DFT results

- monoclinic Ba2Cu2USe5 (No. 12): r²SCAN+rVV10 shifted to the HSE06 gap long-wavelength limit of the optical refractive index n∞ 2.66, electronic contribution to the dielectric constant 7.09, refractive index at 589 nm 3.06, long-wavelength refractive-index anisotropy 0.177, optical anisotropy Δn (589 nm) 0.383, direct absorption onset at α = 1 μm⁻¹ 1.70 eV
- TmWO4Br (P-1): r²SCAN stiffness coefficient c24 6.0 GPa, stiffness coefficient c25 -1.8 GPa, stiffness coefficient c26 2.0 GPa, stiffness coefficient c34 3.5 GPa, stiffness coefficient c35 4.2 GPa, stiffness coefficient c36 1.1 GPa
- orthorhombic Mn2NiPt5 (No. 55): r²SCAN atomic volume 14.4 Å^3/atom
- orthorhombic LaCu5In7 (No. 44): r²SCAN shortest Cu–In distance 2.69 Å, minimum Cu–Cu interatomic distance 2.71 Å, minimum In–In interatomic distance 2.96 Å, shortest La–In distance 3.19 Å
- Ti3Pd2Al (Cmmm): r²SCAN density of states at the Fermi level 0.75 per eV per atom
- TlBaBr3 (Cmcm): r²SCAN+rVV10 me*[100] 0.53 mₑ, electron effective mass along c 0.64 mₑ, b-axis electron effective mass 0.67 mₑ
- trigonal RbSc(SeO4)2 (No. 147): r²SCAN shifted to the HSE06 gap n⊥c (λ = 589 nm) 1.67, refractive index for 589 nm light polarised parallel to the c-axis 1.68
- tetragonal Fr2GaF5 (No. 123): r²SCAN shifted to the HSE06 gap with spin–orbit coupling long-wavelength limit of the optical refractive index n∞ 1.49, electronic contribution to the dielectric constant 2.21, refractive index at 589 nm 1.50, long-wavelength refractive-index anisotropy 0.008, optical anisotropy Δn (589 nm) 0.009, Abbe value 78
- Li8PuS6 (R-3): r²SCAN atomic volume 17.2 Å^3/atom
- monoclinic Rb3Ac2PuSe6 (No. 12): r²SCAN+rVV10 VBM offset between the two spin channels 1.07 eV, energy separation between the spin-up and spin-down conduction band minima 0.81 eV
- trigonal Hf4Ir2Cu3 (No. 164): r²SCAN bare Drude plasma energy 3.62 eV, unscreened plasma energy (minimum over polarisation directions) 2.76 eV, first (lowest) plasmon energy 14.20 eV, plasmonic figure of merit −ε′/ε″ at 633 nm 0.22, total solar absorptance of an opaque surface 41 %, VLT (10 nm film) 28 %
- monoclinic ordered In0.5GaAl0.5S3 (No. 15): r²SCAN bulk modulus K 76 GPa